[r²SCAN+rVV10] single Ti adatom on the Al(110) surface (remark: the adatom is metastable, as it's lower once it enters or rearranges the surface): distance to the nearest Al atom (at its lowest site) = 2.61 Å, height above the clean surface's outermost atom (at its lowest site) = 1.28 Å, Bader charge (at its lowest site) = 0.57 e, magnitude of its Hirshfeld spin moment (at its lowest site) = 0.39 μB